Simulation summary

Compound & Space group & System & Functional & Remark & Result \\
\hline
monoclinic P21/c Hf$_{0.5}$Zr$_{0.5}$O$_2$ with 6.25% cation-site Ag doping and 4.69% of O sites vacant for charge compensation & - & zero stress, one Hf$_{15}$Zr$_{15}$Ag$_2$O$_{61}$ special quasirandom structure (SQS) & PBEsol & - & average clamped static dielectric constant 18.8; smallest principal component of the clamped static dielectric tensor 16.0; middle eigenvalue of the static dielectric tensor at fixed strain 19.6; largest principal static dielectric constant at fixed strain 20.7 \\
underdense amorphous InGaZnO$_4$ of density 5.53 g/cm³ & - & H on metal at interstitial H (charge -1) & HSE06 on r2SCAN geometries & such values missed their lab check, which had only other elements; a learned potential made the glass; some sites include a lasting rearrangement of the glass; most sites probably have a lower form & mean magnitude of the ²H quadrupolar coupling constant C_Q over 32 sites 0.059 MHz; min. absolute ²H QCC (C_Q, 32 sites) 0.029 MHz; ²H C_Q magnitude (max. of 32 sites) 0.087 MHz; SD (1σ) of abs(C_Q) for ²H over 32 sites 0.017 MHz; ²H NQCC magnitude abs(C_Q), averaged over the 4 sites where it is bonded to 1 Ga 0.082 MHz \\
alpha-GaN & - & Mn$_{\mathrm{Ga}}$–Ge$_{\mathrm{Ga}}$ center, charge 0, spin 5/2, about C1 symmetry, nucleus: N with 1 Ge at 1.83 Å, 2 Ga at 1.94 to 1.95 Å and 1 Mn at 2.11 Å, 2.11 Å from the atom with the most spin & r2SCAN on HSE06 geometries & - & ¹⁴N nuclear quadrupole coupling constant -1.90 MHz; atomic spin population (Voronoi partitioning) 0.069 electrons \\
(101)-oriented alpha-cristobalite SiO$_2$ with 4.9 Q3 Si-OH surface sites per nm² & - & band of the O-H stretch of weakly hydrogen-bonded OH bonded to Si (one mode per cell) at the reacting site after the step O-H* + Mo(NMe2)4 → O-Mo(NMe2)3* + HNMe2, slab model with a cell area of 1.6 nm² & PBEsol & the product may have lower forms & bond length averaged over the stretching bonds 0.981 angstrom \\
tetragonal MoSi$_2$ & I4/mmm & Re dissolved, rich limits from the elemental reference phases or the onset of spontaneous vacancy formation, neglecting secondary compound phases & PBEsol on r2SCAN geometries & the same calculation in r2SCAN missed its lab check; may not be converged with the cell's size; this route is in doubt & equilibrium E$_a$ for Mo-vacancy-assisted diffusion from the ground-state site, Mo-rich 10.11 eV; Q (V_Mo mechanism, equilibrium, Si-rich, from the most stable site) 8.30 eV \\
one B atom on free-standing monolayer 1H-MoS2 with two S vacancies, one in each face and as close as they can be & - & - & r2SCAN+rVV10 & bonds of the sheet break open; only between two bound sites, not for getting free; leaving the opening costs more & ΔZPE of the barrier for passing through the sheet, from the landing site -0.01 eV \\
gas-phase protolysis W((CH3)3CN)2(N(CH3)2)2 + CH3OH → W((CH3)3CN)2(N(CH3)2)(CH3O) + HN(CH3)2 & - & - & transition-state theory with Eckart tunneling on PW6B95-D3(BJ)//ωB97X-D3(BJ) & the same calculation in ωB97M-V missed its lab check on rates & log10(k$_∞$/cm³ molecule⁻¹ s⁻¹) at 100 °C -17.3; log10(k$_∞$/cm³ molecule⁻¹ s⁻¹) at 200 °C -16.9; log10(k$_∞$/cm³ molecule⁻¹ s⁻¹) at 300 °C -16.6; log10(k$_∞$/cm³ molecule⁻¹ s⁻¹) at 400 °C -16.4 \\
ligand-exchange equilibrium [RuO(OH)$_4$] + H$_3$PO$_4$ ⇌ [RuO$_2$(H$_2$PO$_4$)(OH)(H$_2$O)] + H$_2$O in water & - & ligand, in any protonation state: phosphate & DLPNO-CCSD(T)/CBS//B3LYP-D4 plus ωB97M-V/SMD solvation with no outer waters & not checked against measurements, and ωB97M-V/SMD's mean absolute error on binding constants is 9.3 log units; a closed shell was kept, though an open one is lower & decadic logarithm of K$_{eq}$ at 25 °C 4.1 \\
CH$_3$O adsorbed on CO-precovered Rh(211) with 9.4 CO per nm² & - & periodic surface cell of 1.07 square nanometres & r2SCAN+rVV10//rev-vdW-DF2 & the same calculation in rev-vdW-DF2 missed its lab check on clean surfaces; the slab's lower magnetic state isn't used & reaction energy to form it from the gases CH$_4$, H$_2$O and H$_2$ 0.95 eV; change in adsorbate binding energy from the clean surface (positive = weakened, negative = strengthened) 0.57 eV \\
amorphous In-Ga-Zn-O (In:Ga:Zn = 1:1:2) & - & O atom (of a hydroxyl; neighbours Zn at 1.96 Å (which has 4 O), Zn at 2.00 Å (5 O), In at 2.29 Å (6 O); H at 1.020 Å; 1.02 Å from the defect) at interstitial H (charge +1; as a hydroxyl; nearest metals Zn at 2.4 Å, Zn at 2.4 Å, Zn at 2.5 Å, In at 2.7 Å and Zn at 2.8 Å) & r2SCAN with a full core hole & such values missed their lab check; a learned potential made the glass; includes a lasting rearrangement of the glass & E$_{onset}$(with defect) − E$_{onset}$(without defect) for the same atom's O K-edge absorption 1.41 eV; O K-edge absorption centroid shift relative to the same atom without the defect 1.07 eV \\
gaseous Hf(NMe2)3(OSiH3)⁻ & - & doublet, anion of: tris(dimethylamido)(siloxo)hafnium & ωB97X-D3(BJ) & the ion is at best metastable & E$_{ZPE}$ 7.414 eV \\
zinc-blende ZnS(110) with 1 ML of H$_2$S (one per surface Zn), one-third dissociated into SH and H & - & band of the bend of SH bonded to Si and Zn (mixed with the rock of CH3 bonded to Si; the higher in wavenumber of 2 such; one mode per cell) at the reacting site after the step S-H* + SiMe3(NMe2) → S-SiMe3* + HNMe2, slab model with a cell area of 1.2 nm² & r2SCAN+rVV10 & not checked against measurements; the product may have lower forms & IR intensity per cell with the field normal to the surface 0.7 km/mol \\
one Br atom on free-standing monolayer h-BN, Stone–Wales defected & - & incident from the upper side and resting where it lands, relaxed defect with inequivalent faces & rev-vdW-DF2 on r2SCAN+rVV10 geometries & bonds of the sheet break open; new bonds form within the sheet; the atom heals the defect & net spin moment 1 μB \\
amorphous In-Ga-Zn-O (In:Ga:Zn = 2:1:3) & - & In atom (neighbours O at 2.10, 2.16, 2.16, 2.45 and 2.47 Å; H at 1.83 Å; nearest metal Zn at 3.03 Å; 1.83 Å from the defect) at an O vacancy holding two H (charge 0; as two H on metals; the missing O was bonded to 4 In; nearest metals In at 2.2 Å, In at 2.3 Å, In at 2.4 Å, In at 2.8 Å and Zn at 3.0 Å) & LAK ΔSCF on r2SCAN geometries & not checked against measurements; a learned potential made the glass & In 3d core-level shift (CLS) from the mean In binding energy in the pristine film -0.11 eV \\
Si(100)-(2×1):H (one H per dimer atom) & - & reaction Si-H* + AlCl3 → Si-Cl* + AlHCl2 (ligand's swap with surface hydrogen), computational cell spanning 1.18 nm^2 & r2SCAN+rVV10 & - & Δμ$_z$ per cell at the TS relative to the surface before reaction (z along the outward normal) -0.35 e Å; Hirshfeld charge on the reacting Si atom in the transition state 0.12 e; Hirshfeld charge on the reacting H atom in the transition state -0.12 e; Hirshfeld charge on the reacting Al atom in the transition state 0.35 e; Hirshfeld charge on the reacting Cl atom in the transition state -0.05 e; change in outward dipole moment per cell from the pre-reaction to the post-reaction surface (any gaseous product removed) -0.13 e Å \\
Mg_3 cluster on the clean NiAl(110) surface & - & most stable flat-lying geometry & r2SCAN+rVV10 & - & minimum Mg–Mg distance within the cluster 3.05 angstrom; min. distance to a surface nickel atom 2.52 angstrom; net Bader charge of the cluster 2.86 e; total Hirshfeld spin moment of the cluster 0.0 μB; adhesion energy of the cluster to the support, without cluster relaxation energy (positive = attractive) 5.49 eV \\
hydroxylated β-Ga2O3(010), with 5.8 terminal OH and 5.8 bridging OH per nm² & - & adsorbed product of the step OH* + MeOH → OMe* + H2O, coverage 0.73 per nm² & r2SCAN on r2SCAN+rVV10 geometries & the product may have lower forms & vacuum-level shift upon adsorption (vs. the adsorbate-free surface) -0.11 eV \\
diamond-cubic Ge & Fd$\bar{3}$m & N$_{\mathrm{Ge}}$–In$_{\mathrm{Ge}}$ center, at the measured lattice, charge -1, spin 1/2, about C3v symmetry, nucleus: Ge with 4 Ge at 2.45 to 2.46 Å, 9.72 Å from the atom with the most spin, mean of 3 alike & r2SCAN on HSE06 geometries & the cell is far too small for this state; sensitive to the k-mesh; rough, as it's sensitive to the k-mesh; the isotropic part lacks core polarization & a$_{iso}$(⁷³Ge) -7.38 MHz; ⁷³Ge axial hyperfine parameter b (defined by A∥ = a + 2b) -0.16 MHz \\
CoSi & P213 & randomly placed Si vacancies, 6.2 per 100 lattice sites, or 12% of the Si sites, begun with parallel moments & r2SCAN on PBEsol geometries & not fully relaxed; this functional tends to overestimate metals' moments & electronic density of states at the Fermi energy, N(E$_F$) 0.27 states/(eV atom) \\
hydroxylated m-HfO$_2$($\bar{1}$11) termination (per nm²: 2.3 terminal OH, 2.3 μ-OH, 2.3 H$_2$O) & - & surface O atom (bonded to H and Hf, and to In of the adsorbate; accepting an H bond from O; 0.3 Å below the adsorbate-free surface's top heavy atom) beside the adsorbed product of the step O-H* + InMe3 → O-InMe2* + CH4, areal coverage of 0.76 per square nanometer & r2SCAN ΔSCF on r2SCAN+rVV10 geometries & its lab check passed, but had no case like this; the product may have lower forms & BE(O 1s) relative to E$_{vac}$ of the surface prior to adsorption (single-line experimental calibration) 536.39 eV; XPS chemical shift of O 1s from the substrate component 1.65 eV; O 1s core-level shift excluding final-state screening, relative to the same line of the substrate 0.79 eV; O 1s XPS shift due to final-state effects, measured from the substrate's own peak 0.86 eV \\
ZnSnO$_3$ in the amorphous state & - & one Ne atom & r2SCAN+rVV10 & not checked against measurements; a learned potential made the glass; in some cells the energy may include a settling of the glass, or the gas only turns or shifts at the saddle & overall permeation barrier along the optimal minimum-energy path (MEP) through the glass, referenced to the isolated gas species (3-cell median) 2.10 eV; activation energy for permeation with ZPE correction (peak of the most favourable route through the glass, measured from the free gas, median across 3 cells) 2.14 eV \\
reaction Co(acac)2* → Co(CH3C(O)CHC(CH2)O)(acac)* + H* on Si-terminated CoSi2(111) precovered with 2.7 acac per nm² & - & 1.49 nm² cell, acac: acetylacetonate & r2SCAN+rVV10//rev-vdW-DF2 & the same calculation in rev-vdW-DF2 missed its lab check on clean surfaces' barriers; the barrier may be far too high, as the path may not begin at the reactant's lowest pose; the surface itself rearranges; the layer rearranges into a higher form than its reference, and a lower one may exist; the search may have missed a lower arrangement of the layer; may be bound too weakly, as this method favours another spin & saddle-point energy with respect to the gaseous reactant 1.22 eV \\
amorphous In-Ga-Zn oxide (In:Ga:Zn = 2:3:1) & - & In atom (neighbours O at 2.01, 2.15, 2.16, 2.19, 2.35 and 2.37 Å; nearest metal In at 3.01 Å), defect-free, quenched sample 6 & LAK ΔSCF on r2SCAN geometries & not checked against measurements; a learned potential made the glass & In 3d core-level shift (CLS) from the mean In binding energy in the pristine film 0.04 eV \\
4H-SiC & P6$_3$mc & Cl$_{\mathrm{C}}$–As$_{\mathrm{Si}}$ center, 4H polytype, charge -1, spin 1/2, on the hexagonal site of C and the hexagonal site of Si, about C1 symmetry, nucleus: C with 4 Si at 1.87 to 1.89 Å, 4.41 Å from the atom with the most spin & r2SCAN on HSE06 geometries & in a test radical the isotropic part was over 25% off the all-electron value & ¹³C Fermi contact term a 27.4 MHz; ¹³C anisotropic hyperfine parameter b (A∥ = a + 2b) 1.16 MHz \\